Relaxed structures from a DFT study of the reaction IrCl(CO)* → IrCl* + CO* on Al/Ir-terminated IrAl(110) precovered with 4.9 I per nm²

They can include metastable forms and reference structures, such as a clean host or a free molecule. Learned potentials proposed many of the starting structures, and made any amorphous part.

A slab (Al32I5Ir32), relaxed in rev-vdW-DF2 with the first 32 atoms held:
69
Lattice="10.4141 0 0 -3.4714 9.8185 0 0 0 25" pbc="T T F"
Ir 0.868 1.227 6
Al 3.471 1.227 6
Ir 6.075 1.227 6
Al 8.678 1.227 6
Al 0 3.682 6
Ir 2.603 3.682 6
Al 5.207 3.682 6
Ir 7.81 3.682 6
Ir -0.868 6.136 6
Al 1.736 6.136 6
Ir 4.339 6.136 6
Al 6.943 6.136 6
Al -1.736 8.591 6
Ir 0.868 8.591 6
Al 3.471 8.591 6
Ir 6.075 8.591 6
Al 0 0 8.126
Ir 2.603 0 8.126
Al 5.207 0 8.126
Ir 7.81 0 8.126
Ir -0.868 2.455 8.126
Al 1.736 2.455 8.126
Ir 4.339 2.455 8.126
Al 6.943 2.455 8.126
Al -1.736 4.909 8.126
Ir 0.868 4.909 8.126
Al 3.471 4.909 8.126
Ir 6.075 4.909 8.126
Ir -2.603 7.364 8.126
Al 0 7.364 8.126
Ir 2.603 7.364 8.126
Al 5.207 7.364 8.126
Ir 0.862 1.233 10.214
Ir 6.07 1.228 10.221
Al -0.013 3.691 10.22
Ir 2.596 3.686 10.214
Ir 7.79 3.697 10.209
Ir 4.327 6.143 10.226
Ir -0.889 6.15 10.209
Ir 0.866 8.596 10.221
Ir 6.065 8.6 10.226
Al 3.465 1.232 10.303
Al 8.673 1.227 10.268
Al 5.192 3.687 10.254
Al 1.734 6.142 10.268
Al 6.919 6.153 10.284
Al -1.745 8.603 10.254
Al 3.467 8.595 10.292
Ir 2.496 0.005 12.33
Ir 7.734 0.079 12.329
Ir -0.849 2.523 12.257
Ir 4.298 2.555 12.33
Ir 0.81 4.869 12.256
Ir 5.958 4.922 12.309
Ir 2.504 7.411 12.329
Ir 7.76 7.47 12.309
Al 6.974 2.462 12.404
Al 8.551 4.999 12.391
Al 0.004 7.332 12.404
Al 5.142 0.046 12.459
Al 10.329 0.08 12.527
Al 1.753 2.442 12.455
Al 3.367 4.964 12.527
Al 5.18 7.384 12.465
I 5.634 3.429 14.677
I -0.42 3.981 14.669
I -1.354 8.273 14.677
I 2.947 6.564 14.92
I 5.21 9.769 14.92
